Bi1 Gd12 O28 Ta3 in C2/m, monoclinic / DFT (r2SCAN) / formation energy: -3.4 eV per atom
Cs1 Ho1 S4 Si1 in P212121, orthorhombic / DFT (r2SCAN) / formation energy: -1.7 eV per atom
Ca16 In1 O48 V15 in P-1, triclinic / r²SCAN+U / formation energy: -2.9 eV per atom
Ac2 O6 Ru1 in P21/c, monoclinic / DFT (r2SCAN) / formation energy: -2.5 eV per atom
N2 Sc1 Ti2 in C2/m, monoclinic / DFT (r2SCAN) / formation energy: -1.7 eV per atom
N3 Sc2 Y1 in P-3m1, trigonal / DFT (r2SCAN) / formation energy: -2.1 eV per atom
Co7 Nb8 O48 Sr16 Tl1 in Fm-3m, cubic, no spin / r²SCAN+U / formation energy: -2.8 eV per atom
Dy2 Pd2 Si3 in Cmcm, orthorhombic / DFT (r2SCAN) / formation energy: -1.0 eV per atom
orthorhombic germanium selenide / HSE06+D3 / formation energy: -0.3 eV per atom; vs experimental value: formation enthalpy = -50.3 kJ/mol (298.15 K)
Au4 O5 Sb2 in Pnna, orthorhombic / hybrid DFT (HSE06) / formation energy: -0.4 eV per atom
Be35 O36 Re1 in P3m1, trigonal / DFT (r2SCAN) / formation energy: -2.8 eV per atom
α-quartz beryllium fluoride / DFT (r2SCAN) / formation energy: -3.5 eV per atom; vs experimental value: formation enthalpy = -1026.8 kJ/mol (quartz type, 298 K)
As32 Be16 Ge8 Rh1 Sn7 in P-4, tetragonal / DFT (r2SCAN) / formation energy: -0.2 eV per atom
Zr2CoNi in Amm2 / DFT (r2SCAN) / formation energy: -0.3 eV per atom
AcHf2N3 in P63/mmc / DFT (r2SCAN) / formation energy: -1.7 eV per atom
Ni1 Sc2 Si3 in Fmmm, orthorhombic / DFT (r2SCAN) / formation energy: -0.8 eV per atom
gamma-Nb4N3 in I4/mmm, tetragonal / DFT (r2SCAN) / formation energy: -1.1 eV per atom
KVOF4 in P21/c / DFT (r2SCAN) / formation energy: -3.1 eV per atom
barium metatantalate in Pbam, orthorhombic / hybrid DFT (HSE06) / formation energy: -3.1 eV per atom
Ba2 Bi1 La1 O6 in C2/m, monoclinic / r²SCAN+rVV10 / formation energy: -2.7 eV per atom
ordered Ba0.875Sr0.125WO4 in I-4, tetragonal / B3LYP / formation energy: -2.9 eV per atom
Cs1 Ru2 S2 in I4/mmm, tetragonal / r²SCAN+rVV10 / formation energy: -0.7 eV per atom
Ga2 O6 Ra3 in I4/mmm, tetragonal / DFT (r2SCAN) / formation energy: -2.4 eV per atom
Cr3(PO4)2 in P21/c / r²SCAN+U / formation energy: -2.3 eV per atom